DFT results

Sr2Ir3AgGe4 (C222), neutral Ir vacancy (4-fold site), 30-atom cell, from the pure elements / HSE (remark: doubtful: it includes the strain energy of another functional's geometry) / formation energy E_f 0.7 eV
orthorhombic scandium chromite (Pnma), neutral missing Sc atom, 40-atom cell, from the pure elements / r²SCAN (remark: not the ground state; doubtful) / formation energy E_f 9.3 eV
SrSc2In3 (P4/mmm), neutral Sc vacancy, 24-atom cell, from the pure elements / PET-MAD-S 1.6 (machine-learned potential) / formation energy E_f 1.0 eV
rhombohedral Pt3Ag5 (R-3m), neutral missing Ag atom (site 3 of 3), 32-atom cell, Pt-rich / vdW-DF2 (remark: doubtful: it includes the strain energy of another functional's geometry) / formation energy E_f -0.5 eV
paraelectric antimony sulfoiodide, neutral missing I atom, 24-atom cell, from the pure elements / rVV10 / formation energy E_f 2.3 eV
tetragonal ScTi2Al4 (I4/mmm), neutral interstitial Sc, 28-atom cell, from the pure elements / GGA-PBEsol / formation energy E_f 2.1 eV
CsFeS2O8 (P-3), neutral O vacancy (2-fold site), 36-atom cell, from the pure elements / GGA-PBEsol (remark: not the ground state) / formation energy E_f 2.7 eV
orthorhombic Co2NiAgAl4 (Cmmm), neutral Al antisite on the Ni site, 32-atom cell, from the pure elements / LDA (remark: doubtful: it includes the strain energy of another functional's geometry) / formation energy E_f 1.6 eV
trigonal Cd2HgSeTe2 (P3m1), neutral Hg antisite on the Cd site (next to 3 Se and 1 Te), 36-atom cell, from the pure elements / TM (remark: doubtful: it includes the strain energy of another functional's geometry) / formation energy E_f 0.7 eV
MgY2HfO6 (R3), neutral Mg vacancy, 40-atom cell, from the pure elements / r²SCAN / formation energy E_f 9.7 eV
Ga3AlP3Sb (R3m), neutral P vacancy (next to 4 Ga), 32-atom cell, from the pure elements / BLYP (remark: doubtful: it includes the strain energy of another functional's geometry) / formation energy E_f 1.1 eV
tetragonal HfIrGa5 (P4/mmm), neutral interstitial Hf, 28-atom cell, from the pure elements / LDA (remark: doubtful: it includes the strain energy of another functional's geometry) / formation energy E_f -0.6 eV
tetragonal Zr2AgAl2 (P4/mbm), neutral Ag antisite on the Al site, 40-atom cell, from the pure elements / optB88-vdW (remark: doubtful: it includes the strain energy of another functional's geometry) / formation energy E_f 1.3 eV
MgZn6Te7 (R3m), neutral Te interstitial, 42-atom cell, from the pure elements / HSE (remark: doubtful: it includes the strain energy of another functional's geometry) / formation energy E_f 1.9 eV
rhombohedral PbCd5Se6 (R3), neutral missing Cd atom (site 2 of 3), 24-atom cell, from the pure elements / LDA (remark: doubtful: it includes the strain energy of another functional's geometry) / formation energy E_f 2.0 eV
monoclinic Hf3TiS2Se6 (C2/m), neutral missing S atom, 36-atom cell, from the pure elements / LDA (remark: doubtful: it includes the strain energy of another functional's geometry) / formation energy E_f 3.4 eV
tetragonal Ba2Au3AgGa4 (P-4m2), neutral missing Ba atom, 30-atom cell, from the pure elements / MACE-MPA-0 (machine-learned potential) / formation energy E_f 2.8 eV
orthorhombic SnGe7Se7Te (Pmm2), neutral missing Se atom (site 4 of 5), 32-atom cell, from the pure elements / HSE (remark: doubtful: it includes the strain energy of another functional's geometry) / formation energy E_f 1.9 eV
tetragonal Rb2CdSnTe4 (I-42m), neutral missing Cd atom, 32-atom cell, from the pure elements / SevenNet-0 (machine-learned potential) / formation energy E_f 1.5 eV
rhombohedral Ti4VAl2C3 (R3m), neutral missing C atom (site 2 of 3), 40-atom cell, from the pure elements / r²SCAN / formation energy E_f 2.6 eV
orthorhombic Hf2TiN2O3 (Amm2), neutral missing O atom (site 1 of 4), 48-atom cell, from the pure elements / HSE (remark: doubtful: it includes the strain energy of another functional's geometry) / formation energy E_f 6.3 eV
hexagonal Mn6Ge2P (P-62m), neutral Mn antisite on the Ge site, 27-atom cell, from the pure elements / MACE-MPA-0 (machine-learned potential) / formation energy E_f 1.6 eV
cubic MgRuNiGa (F-43m), neutral Ni antisite on the Mg site, 32-atom cell, from the pure elements / HSE (remark: doubtful: it includes the strain energy of another functional's geometry) / formation energy E_f 0.7 eV
FeCoAl (P3m1), neutral Al-on-Co antisite (14-fold site), 36-atom cell, from the pure elements / r²SCAN / formation energy E_f 0.3 eV